Relaxed structures from a DFT study of Zr on Ta's site at the top of the slip by 1/2[1-11] on (110) in Ta (Im-3m)

They can include metastable forms and reference structures, such as a clean host or a free molecule. Learned potentials proposed many of the starting structures, and made any amorphous part.

A guest at one site (Ta107Zr), relaxed in r2SCAN with the slip held:
108
Lattice="7.6326 -5.3971 0 1.9081 10.7941 0 -1.4311 0 21.1746" pbc="T T T"
Ta 5.724 -4.046 1.085
Ta 1.909 -1.351 1.086
Ta 4.772 -1.35 1.086
Ta 7.632 -1.348 1.088
Ta 0.952 1.347 1.088
Ta 3.816 1.346 1.086
Ta 6.68 1.352 1.085
Ta 2.861 4.046 1.085
Ta 5.724 4.049 1.083
Ta 8.588 4.051 1.087
Ta 1.909 6.748 1.088
Ta 4.771 6.745 1.087
Ta 3.817 -2.699 3.429
Ta 6.676 -2.699 3.427
Ta 0 0 3.43
Ta 2.862 -0.008 3.428
Ta 5.723 0.001 3.424
Ta 1.91 2.694 3.419
Ta 4.77 2.699 3.422
Ta 7.63 2.704 3.418
Ta 0.955 5.397 3.425
Ta 3.818 5.396 3.424
Ta 6.678 5.404 3.426
Ta 2.865 8.096 3.427
Ta 4.773 -1.345 5.746
Ta 7.633 -1.345 5.738
Ta 3.815 1.342 5.738
Ta 0.962 1.357 5.727
Ta 6.677 1.361 5.732
Ta 2.864 4.035 5.732
Ta 8.578 4.041 5.726
Ta 5.726 4.055 5.738
Ta 1.907 6.742 5.738
Ta 4.769 6.743 5.745
Ta 5.72 -4.038 5.754
Ta 1.912 -1.359 5.754
Ta 3.818 -2.698 8.095
Ta 6.678 -2.577 8.09
Zr -0.001 -0.003 8.146
Ta 2.899 -0.014 8.113
Ta 5.726 0.059 8.091
Ta 1.912 2.694 8.092
Ta 4.77 2.7 8.086
Ta 7.628 2.702 8.092
Ta 3.816 5.34 8.09
Ta 0.954 5.397 8.086
Ta 6.639 5.411 8.113
Ta 2.865 7.973 8.089
Ta 5.255 -2.731 10.581
Ta 1.461 0.022 10.645
Ta 4.313 -0.01 10.589
Ta 7.162 -0.021 10.577
Ta 0.484 2.693 10.589
Ta 3.347 2.709 10.582
Ta 6.195 2.686 10.582
Ta 2.381 5.416 10.577
Ta 5.228 5.406 10.591
Ta 8.077 5.377 10.646
Ta 1.424 8.102 10.588
Ta 4.285 8.13 10.579
Ta 6.202 -1.355 12.93
Ta 3.339 -1.345 12.931
Ta -0.477 1.348 12.948
Ta 5.251 1.346 12.931
Ta 2.389 1.359 12.943
Ta 4.291 4.05 12.931
Ta 7.151 4.037 12.943
Ta 1.431 4.053 12.934
Ta 0.478 6.741 12.934
Ta 6.202 6.743 12.931
Ta 3.339 6.753 12.93
Ta 2.383 9.447 12.947
Ta 5.244 -2.7 15.25
Ta 7.157 -0.002 15.249
Ta 3.338 2.702 15.25
Ta 2.385 5.398 15.248
Ta 1.43 0.003 15.259
Ta 4.294 0.001 15.251
Ta 0.472 2.702 15.254
Ta 6.203 2.694 15.25
Ta 5.247 5.396 15.251
Ta 8.11 5.395 15.26
Ta 1.436 8.093 15.255
Ta 4.295 8.097 15.25
Ta 6.201 -1.35 17.59
Ta 3.341 -1.349 17.59
Ta -0.478 1.349 17.596
Ta 5.247 1.348 17.589
Ta 2.386 1.351 17.592
Ta 1.43 4.049 17.592
Ta 4.293 4.048 17.589
Ta 7.155 4.047 17.592
Ta 0.477 6.746 17.593
Ta 3.34 6.747 17.589
Ta 6.201 6.745 17.59
Ta 2.386 9.446 17.596
Ta 5.247 -2.698 19.927
Ta 1.432 0.001 19.928
Ta 4.294 0 19.926
Ta 7.157 0 19.925
Ta 0.477 2.699 19.927
Ta 3.338 2.698 19.923
Ta 6.202 2.699 19.924
Ta 2.385 5.397 19.926
Ta 5.245 5.397 19.925
Ta 8.109 5.397 19.928
Ta 1.432 8.095 19.927
Ta 4.293 8.096 19.926

A guest at one site (Ta107Zr), relaxed in r2SCAN with the slip held:
108
Lattice="7.6326 -5.3971 0 1.9081 10.7941 0 -1.4311 0 21.1746" pbc="T T T"
Ta 5.722 -4.045 1.083
Ta 1.91 -1.352 1.084
Ta 4.77 -1.349 1.084
Ta 7.631 -1.347 1.084
Ta 0.954 1.349 1.082
Ta 3.819 1.347 1.083
Ta 6.68 1.351 1.082
Ta 2.865 4.049 1.075
Ta 5.724 4.048 1.084
Ta 8.584 4.046 1.074
Ta 1.908 6.746 1.085
Ta 4.769 6.745 1.082
Ta 3.813 -2.704 3.427
Ta 6.679 -2.696 3.426
Ta -0.018 -0.027 3.383
Ta 2.863 -0.003 3.427
Ta 5.728 0.006 3.428
Ta 1.926 2.725 3.384
Ta 4.772 2.699 3.425
Ta 7.632 2.701 3.423
Ta 0.955 5.401 3.424
Ta 3.817 5.395 3.424
Ta 6.676 5.397 3.424
Ta 2.862 8.091 3.425
Ta 5.672 -4.045 5.749
Ta 1.927 -1.401 5.747
Ta 4.77 -1.349 5.747
Ta 7.613 -1.298 5.749
Ta 5.725 4.048 5.748
Ta 1.908 6.746 5.747
Zr 0.954 1.35 5.752
Ta 3.869 1.347 5.75
Ta 6.685 1.359 5.752
Ta 2.861 4.047 5.755
Ta 8.587 4.049 5.755
Ta 4.764 6.736 5.752
Ta 3.817 -2.702 8.101
Ta 6.677 -2.699 8.106
Ta -0.01 -0.028 8.15
Ta 2.863 0 8.105
Ta 5.724 0.004 8.101
Ta 4.769 2.704 8.106
Ta 7.632 2.697 8.105
Ta 0.953 5.404 8.105
Ta 3.818 5.399 8.106
Ta 6.68 5.393 8.105
Ta 2.863 8.088 8.103
Ta 1.919 2.725 8.151
Ta 5.251 -2.696 10.582
Ta 1.428 -0.003 10.599
Ta 4.29 -0.002 10.581
Ta 7.155 0 10.586
Ta 0.479 2.702 10.599
Ta 3.345 2.697 10.602
Ta 6.202 2.698 10.585
Ta 2.385 5.396 10.587
Ta 5.248 5.397 10.586
Ta 8.103 5.4 10.601
Ta 1.431 8.097 10.587
Ta 4.294 8.095 10.585
Ta 3.34 -1.352 12.931
Ta 6.201 -1.347 12.931
Ta 2.385 1.347 12.939
Ta 5.248 1.349 12.933
Ta -0.477 1.351 12.939
Ta 1.431 4.049 12.936
Ta 4.294 4.048 12.938
Ta 7.155 4.048 12.936
Ta 0.477 6.747 12.932
Ta 3.339 6.746 12.932
Ta 6.202 6.746 12.933
Ta 2.384 9.444 12.936
Ta 5.247 -2.698 15.248
Ta 4.293 -0.001 15.249
Ta 7.155 0.001 15.248
Ta 6.202 2.699 15.25
Ta 2.385 5.397 15.25
Ta 1.431 8.095 15.25
Ta 4.293 8.095 15.248
Ta 1.431 -0.001 15.251
Ta 0.477 2.7 15.251
Ta 3.34 2.698 15.252
Ta 5.247 5.397 15.25
Ta 8.11 5.397 15.25
Ta 3.339 -1.349 17.588
Ta 6.201 -1.349 17.587
Ta -0.477 1.349 17.587
Ta 2.386 1.349 17.589
Ta 5.247 1.349 17.59
Ta 1.431 4.048 17.589
Ta 4.293 4.048 17.589
Ta 7.156 4.048 17.589
Ta 0.476 6.746 17.589
Ta 3.34 6.747 17.59
Ta 6.202 6.747 17.588
Ta 2.386 9.444 17.588
Ta 5.247 -2.698 19.921
Ta 1.432 -0.001 19.922
Ta 4.292 -0.001 19.927
Ta 7.154 0 19.923
Ta 0.476 2.696 19.92
Ta 3.34 2.698 19.923
Ta 6.202 2.7 19.922
Ta 2.384 5.396 19.922
Ta 5.247 5.399 19.922
Ta 8.111 5.4 19.92
Ta 1.432 8.095 19.923
Ta 4.294 8.097 19.927

A guest at one site (Ta107Zr), relaxed in r2SCAN with the slip held:
108
Lattice="7.6326 -5.3971 0 1.9081 10.7941 0 -1.4311 0 21.1746" pbc="T T T"
Ta 0.973 1.375 1.039
Ta 8.569 4.022 1.038
Ta 5.723 -4.045 1.083
Ta 1.909 -1.351 1.083
Ta 4.772 -1.345 1.085
Ta 7.631 -1.346 1.084
Ta 3.819 1.349 1.083
Ta 6.678 1.35 1.08
Ta 2.862 4.047 1.08
Ta 5.722 4.048 1.082
Ta 1.909 6.743 1.084
Ta 4.768 6.742 1.085
Ta 3.816 -2.699 3.433
Ta 6.664 -2.646 3.435
Zr 0 -0.001 3.426
Ta 2.914 0.002 3.433
Ta 5.731 0.011 3.432
Ta 1.911 2.7 3.431
Ta 4.77 2.698 3.433
Ta 7.629 2.697 3.431
Ta 0.954 5.397 3.434
Ta 3.81 5.387 3.432
Ta 6.626 5.395 3.433
Ta 2.877 8.044 3.434
Ta 5.724 -4.046 5.756
Ta 1.908 -1.35 5.756
Ta 4.774 -1.346 5.754
Ta 7.633 -1.348 5.759
Ta 3.819 1.348 5.759
Ta 6.678 1.349 5.76
Ta 0.972 1.372 5.797
Ta 2.863 4.047 5.76
Ta 5.722 4.049 5.758
Ta 8.568 4.025 5.797
Ta 1.908 6.745 5.76
Ta 4.767 6.743 5.754
Ta 3.817 -2.698 8.106
Ta 6.675 -2.699 8.105
Ta 0 0 8.108
Ta 2.865 -0.002 8.106
Ta 5.725 0.001 8.106
Ta 1.912 2.699 8.113
Ta 4.771 2.698 8.105
Ta 7.629 2.698 8.112
Ta 0.955 5.398 8.103
Ta 3.816 5.396 8.106
Ta 6.675 5.398 8.105
Ta 2.865 8.096 8.105
Ta 5.247 -2.699 10.586
Ta 1.43 0 10.588
Ta 4.292 -0.001 10.586
Ta 7.156 -0.001 10.587
Ta 0.475 2.699 10.589
Ta 3.34 2.7 10.589
Ta 6.202 2.697 10.588
Ta 2.385 5.398 10.586
Ta 5.249 5.397 10.585
Ta 8.111 5.397 10.587
Ta 1.434 8.096 10.589
Ta 4.293 8.096 10.586
Ta 3.339 -1.349 12.931
Ta 6.201 -1.349 12.932
Ta -0.477 1.35 12.931
Ta 2.385 1.35 12.933
Ta 5.248 1.35 12.932
Ta 1.43 4.048 12.933
Ta 4.293 4.048 12.932
Ta 7.156 4.047 12.931
Ta 0.477 6.746 12.933
Ta 3.339 6.746 12.931
Ta 6.201 6.746 12.931
Ta 2.386 9.444 12.932
Ta 5.247 -2.698 15.246
Ta 1.431 0 15.246
Ta 4.293 0 15.248
Ta 7.156 0 15.247
Ta 0.477 2.699 15.247
Ta 3.339 2.698 15.246
Ta 6.202 2.699 15.246
Ta 2.385 5.397 15.248
Ta 5.247 5.398 15.245
Ta 8.11 5.397 15.245
Ta 1.431 8.095 15.247
Ta 4.294 8.095 15.247
Ta 3.339 -1.35 17.59
Ta 6.2 -1.35 17.586
Ta -0.478 1.347 17.583
Ta 2.386 1.348 17.585
Ta 5.248 1.35 17.586
Ta 1.43 4.048 17.586
Ta 4.292 4.049 17.584
Ta 7.157 4.05 17.582
Ta 0.478 6.746 17.586
Ta 3.34 6.748 17.59
Ta 6.201 6.747 17.583
Ta 2.386 9.444 17.584
Ta 5.245 -2.696 19.92
Ta 1.433 -0.003 19.92
Ta 4.294 0.001 19.921
Ta 7.155 0 19.922
Ta 0.48 2.702 19.911
Ta 3.339 2.698 19.921
Ta 6.199 2.696 19.911
Ta 2.385 5.396 19.921
Ta 5.245 5.4 19.919
Ta 8.11 5.397 19.916
Ta 1.434 8.093 19.921
Ta 4.293 8.095 19.922

A guest at one site (Ta107Zr), relaxed in r2SCAN with the slip held:
108
Lattice="7.6326 -5.3971 0 1.9081 10.7941 0 -1.4311 0 21.1746" pbc="T T T"
Ta 5.669 -4.048 1.09
Ta 1.925 -1.402 1.089
Ta 4.77 -1.349 1.091
Ta 7.615 -1.296 1.091
Zr 0.953 1.349 1.089
Ta 3.872 1.35 1.089
Ta 6.687 1.36 1.091
Ta 2.864 4.049 1.09
Ta 5.725 4.048 1.09
Ta 8.585 4.047 1.09
Ta 1.908 6.746 1.09
Ta 4.763 6.735 1.09
Ta 3.813 -2.702 3.438
Ta 6.677 -2.697 3.439
Ta 2.864 -0.002 3.439
Ta 5.728 0.004 3.437
Ta 4.773 2.698 3.44
Ta 7.633 2.7 3.442
Ta 0.953 5.4 3.439
Ta 3.816 5.396 3.442
Ta 6.676 5.398 3.439
Ta 2.863 8.093 3.439
Ta -0.018 -0.025 3.481
Ta 1.926 2.722 3.482
Ta 5.722 -4.047 5.758
Ta 1.91 -1.352 5.757
Ta 4.77 -1.349 5.756
Ta 7.629 -1.347 5.757
Ta 0.954 1.349 5.761
Ta 3.819 1.349 5.758
Ta 6.679 1.351 5.758
Ta 5.725 4.048 5.757
Ta 8.585 4.044 5.766
Ta 2.865 4.051 5.766
Ta 1.908 6.746 5.756
Ta 4.77 6.745 5.758
Ta 3.817 -2.696 8.1
Ta 6.678 -2.698 8.104
Ta 0.001 0.001 8.105
Ta 2.863 0 8.105
Ta 5.723 -0.001 8.1
Ta 1.908 2.697 8.105
Ta 4.771 2.698 8.104
Ta 7.633 2.698 8.104
Ta 0.952 5.395 8.102
Ta 3.816 5.396 8.104
Ta 6.678 5.398 8.103
Ta 2.864 8.096 8.102
Ta 5.247 -2.699 10.583
Ta 1.431 -0.001 10.585
Ta 4.293 -0.001 10.584
Ta 7.156 0.001 10.582
Ta 0.477 2.699 10.584
Ta 3.34 2.698 10.585
Ta 6.201 2.7 10.585
Ta 2.385 5.398 10.584
Ta 5.248 5.397 10.585
Ta 8.109 5.397 10.583
Ta 1.431 8.096 10.584
Ta 4.294 8.094 10.583
Ta 3.34 -1.35 12.929
Ta 6.202 -1.349 12.927
Ta -0.477 1.349 12.926
Ta 2.386 1.348 12.928
Ta 5.247 1.349 12.93
Ta 1.431 4.049 12.928
Ta 4.293 4.048 12.929
Ta 7.155 4.047 12.928
Ta 0.477 6.746 12.928
Ta 3.34 6.747 12.93
Ta 6.202 6.747 12.928
Ta 2.385 9.445 12.928
Ta 5.247 -2.698 15.242
Ta 1.432 0 15.242
Ta 4.293 -0.002 15.247
Ta 7.154 0 15.244
Ta 0.476 2.697 15.241
Ta 3.34 2.697 15.243
Ta 6.202 2.699 15.244
Ta 2.384 5.396 15.243
Ta 5.247 5.398 15.243
Ta 8.111 5.4 15.24
Ta 1.432 8.096 15.244
Ta 4.294 8.097 15.248
Ta 3.339 -1.35 17.584
Ta 6.199 -1.347 17.583
Ta -0.477 1.349 17.58
Ta 2.388 1.347 17.583
Ta 5.248 1.35 17.583
Ta 4.293 4.048 17.585
Ta 7.153 4.045 17.574
Ta 1.434 4.051 17.574
Ta 0.476 6.747 17.584
Ta 3.339 6.745 17.583
Ta 6.199 6.748 17.583
Ta 2.388 9.443 17.583
Ta 5.246 -2.696 19.921
Ta 1.433 -0.002 19.92
Ta 4.296 0.004 19.923
Ta 7.155 0.003 19.92
Ta 0.495 2.724 19.876
Ta 3.342 2.698 19.92
Ta 6.201 2.699 19.917
Ta 2.385 5.396 19.917
Ta 5.245 5.397 19.92
Ta 8.091 5.372 19.876
Ta 1.432 8.093 19.92
Ta 4.29 8.091 19.923

A guest at one site (Ta107Zr), relaxed in r2SCAN with the slip held:
108
Lattice="7.6326 -5.3971 0 1.9081 10.7941 0 -1.4311 0 21.1746" pbc="T T T"
Ta 5.722 -4.052 1.095
Ta 1.889 -1.374 1.14
Ta 4.771 -1.351 1.096
Ta 7.636 -1.345 1.095
Ta 6.681 1.349 1.098
Ta 0.952 1.352 1.096
Ta 3.834 1.374 1.141
Ta 5.725 4.046 1.101
Ta 8.584 4.048 1.097
Ta 2.863 4.051 1.097
Ta 1.909 6.747 1.101
Ta 4.771 6.743 1.097
Ta 3.819 -2.7 3.439
Ta 6.679 -2.698 3.438
Ta -0.003 0.002 3.438
Ta 2.862 0 3.443
Ta 5.727 -0.003 3.439
Ta 1.905 2.7 3.439
Ta 4.772 2.701 3.448
Ta 7.632 2.698 3.438
Ta 0.955 5.399 3.439
Ta 3.817 5.397 3.438
Ta 6.678 5.396 3.439
Ta 2.86 8.092 3.448
Ta 5.725 -4.047 5.751
Ta 7.632 -1.351 5.751
Ta 1.909 -1.347 5.757
Ta 4.771 -1.349 5.757
Ta 3.815 1.348 5.758
Ta 6.679 1.347 5.755
Ta 0.953 1.35 5.756
Ta 2.862 4.048 5.755
Ta 5.725 4.047 5.755
Ta 8.585 4.049 5.755
Ta 1.909 6.747 5.756
Ta 4.772 6.747 5.754
Ta 3.817 -2.697 8.1
Ta 6.678 -2.699 8.099
Ta 0 0 8.1
Ta 2.862 0 8.1
Ta 5.725 0.001 8.101
Ta 1.908 2.698 8.101
Ta 4.769 2.699 8.1
Ta 7.633 2.697 8.1
Ta 0.954 5.396 8.099
Ta 3.816 5.397 8.1
Ta 6.678 5.397 8.099
Ta 2.863 8.096 8.099
Ta 5.248 -2.698 10.581
Ta 1.431 0 10.58
Ta 4.294 0 10.58
Ta 7.156 0 10.581
Ta 0.476 2.697 10.58
Ta 3.339 2.698 10.581
Ta 6.201 2.7 10.58
Ta 2.385 5.397 10.58
Ta 5.247 5.398 10.582
Ta 8.109 5.396 10.579
Ta 1.433 8.095 10.58
Ta 4.294 8.096 10.58
Ta 3.34 -1.35 12.924
Ta 6.201 -1.35 12.929
Ta -0.478 1.349 12.924
Ta 2.384 1.347 12.923
Ta 5.249 1.349 12.925
Ta 1.429 4.047 12.926
Ta 4.293 4.047 12.925
Ta 7.155 4.05 12.925
Ta 0.477 6.748 12.925
Ta 3.34 6.746 12.925
Ta 6.202 6.748 12.929
Ta 2.387 9.446 12.922
Ta 5.247 -2.699 15.242
Ta 1.431 0 15.237
Ta 4.296 -0.002 15.242
Ta 7.156 0.001 15.241
Ta 0.474 2.7 15.242
Ta 3.341 2.702 15.233
Ta 6.202 2.699 15.242
Ta 2.385 5.397 15.243
Ta 5.247 5.395 15.241
Ta 8.107 5.4 15.242
Ta 1.429 8.093 15.232
Ta 4.296 8.094 15.241
Ta 2.404 1.374 17.54
Ta 2.368 9.42 17.539
Ta 3.341 -1.352 17.584
Ta 6.204 -1.345 17.585
Ta 5.25 1.35 17.583
Ta -0.478 1.351 17.584
Ta 4.293 4.047 17.579
Ta 7.153 4.048 17.582
Ta 1.431 4.051 17.583
Ta 0.477 6.748 17.579
Ta 3.339 6.743 17.583
Ta 6.198 6.742 17.585
Ta 5.247 -2.699 19.927
Zr 1.431 0 19.927
Ta 4.349 0.002 19.928
Ta 7.163 0.011 19.927
Ta 3.34 2.7 19.928
Ta 6.201 2.699 19.927
Ta 0.46 2.753 19.928
Ta 2.385 5.397 19.927
Ta 5.24 5.386 19.928
Ta 8.054 5.395 19.927
Ta 4.31 8.041 19.927
Ta 1.431 8.095 19.927
